NbPd2Al in P4/mmm, no. 123, pressurized to 4 GPa
functional: PBEsol
atomic volume: 14.5 Å3/atom